Calculated properties

We ran optB88-vdW//rev-vdW-DF2 on the reaction Al(EtCp)Cl2* → Al(EtCp)Cl* + Cl* on Al/Ru-terminated RuAl(110) (remark: the same calculation in rev-vdW-DF2 missed its lab check; an adsorbate's ring lies on the surface, and has nearly left its metal) and found that its activation barrier from the adsorbed reactant is 0.43 eV.
When a C atom (in CH3ClSi; bonded to 3 H and Si) of reacted SiMeCl3 (split into CH3ClSi (on O and Ru) and 2 × Cl (on Ru)) on O(2×2)/Ru(0001) surface with hcp-site O at 1/4 ML coverage (at a coverage of 0.99/nm²) is calculated with PBEsol ΔSCF on r2SCAN+rVV10 geometries (remark: its lab check passed, but had no case like this; other products may be lower), the core-level C 1s binding energy (from the Fermi level, calibrated to one measured line) is 283.83 eV.
When an In atom (bonded to 5 O; 3.51 Å from the defect) at an O vacancy holding one H (charge -1; as H on metal; the missing O was bonded to 2 In and 1 Ga; nearest metals In at 1.9 Å, In at 1.9 Å, Ga at 1.9 Å, In at 3.3 Å and Ga at 3.5 Å) in a-In-Ga-O (cation ratio In:Ga = 1:2) is calculated with r2SCAN meta-GGA (remark: such values missed their lab check, which had only other elements; a learned potential made the glass; metals trap two of the electrons, and in HSE06 such forms are almost never as stable as charge +1), the quadrupole coupling C_Q of ¹¹⁵In is -64 MHz and the field-gradient asymmetry η is 0.43.
We ran rev-vdW-DF2 on Ni3 adsorbed on clean wurtzite ZnO(10-10) (lowest-energy geometry found, no chemical reaction with the support) (remark: the same calculation in r2SCAN+rVV10 missed its lab check; the intact adatom is only metastable; rests on an intact structure that is metastable against reacting with the surface) and found that its binding energy per atom against isolated adatoms (positive if bound) is 0.78 eV and its energy to detach one atom as an isolated adatom is 1.25 eV.
We ran B3LYP-D4/C-PCM on the aqueous cleavage of the Si-H bond of SiH2(OH)-H by water (3 further explicit waters, in pure water, associative path) (remark: this method missed its lab check) and found that its Gibbs energy rise at 25 °C (between the two points that set ωB97M-V's barrier) is 114.9 kJ/mol.
We ran LAK on r2SCAN geometries on an O atom (bonded to 2 In and 1 Ga; 3.89 Å from the defect) at two interstitial H from a split H2 (charge 0; as one H on metal and a hydroxyl; the metals nearest to either H are In at 1.8 Å, Ga at 2.3 Å, In at 2.7 Å, In at 2.7 Å and In at 2.8 Å) in amorphous In-Ga oxide (In:Ga = 1:1) (remark: such values missed their lab check; a learned potential made the glass) and found that its quadrupole coupling C_Q of ¹⁷O is 4.14 MHz.
When an O vacancy with extra NH, near the a-HfO2/a-In2O3 interface (d_int = 1.3 Å (in a-In2O3, from interface #1)) is calculated with TASK (remark: one site in one model; the glass itself may hold the carrier; the passivant doesn't stay bonded at the defect; the defect moves or rebonds away from this site; an unsure charge correction; its depth differs with its charge; the same calculation in HSE06 missed its lab check), the transition level above valence band of amorphous In2O3 (+5/0) is 1.31 eV.
We ran r2SCAN with semicore states on an In atom (bonded to 5 O at 2.09 to 2.23 Å) in a-In–Ga–Zn–O with cation ratio In:Ga:Zn = 2:3:1 (undefected host, quenched structure no. 7) (remark: such values missed their lab check, which had only other elements; a learned potential made the glass) and found that its quadrupole coupling C_Q of ¹¹⁵In is 315 MHz.
We ran ωB97M-V//r2SCAN+rVV10 on the ligand transfer O* + COF2 → O-COF* + F*, which hands F to a top Zr atom (originally bonded to 6 O) on bare monoclinic ZrO2(-111) (1.33 nm² cell) (remark: not checked against measurements; the ligand ends on another atom) and found that its reaction energy (from the separated reactants to the product) is -2.95 eV.
When an N dangling bond (backed by two Si and one Al) with added F near the interface of Si3N4 on the polar faces of Al0.25Ga0.75N (1.1 Å into the amorphous Si3N4 from interface 1, the metal face, (0001), of Al0.25Ga0.75N against Si3N4) is calculated with r2SCAN meta-GGA (remark: one site in one model; one charge is only metastable; the glass itself may hold the carrier; a lower structure may be missing; the passivant doesn't stay bonded at the defect; the defect moves or rebonds away from this site; a nearby site is lower; a lower state of another sort isn't counted; the same calculation in HSE06 missed its lab check), the transition level above valence band of Al0.25Ga0.75N (0/-1) is 0.26 eV.
When the dissociation of adsorbed H2 into 2 H adatoms on Rh(211) at a Cp coverage of 2.2 nm⁻² (supercell area of 1.78 nm²) is calculated with optB88-vdW//rev-vdW-DF2 (remark: the same calculation in rev-vdW-DF2 missed its lab check on clean surfaces' barriers; the layer rearranges into a higher form than its reference, and a lower one may exist), the reverse activation barrier from the separately adsorbed products is 1.08 eV and the energy of the transition state relative to the gas-phase reactant is 0.20 eV.
When the aqueous cleavage of the Si-O bond of SiF3-OAl(OH)2(H2O) (a cluster model of a silicate of Al) by HF (3 further explicit waters, etchant at 1 mol/L, associative path) is calculated with B3LYP-D4/C-PCM (remark: this method missed its lab check; the metal has fewer neighbors than in many solids, so may react far more easily than its film; the metal may hold too few waters; forms with a further bridge, which can be much lower, were left out), the Gibbs energy rise at 25 °C (between the two points that set ωB97M-V's barrier) is 40.2 kJ/mol.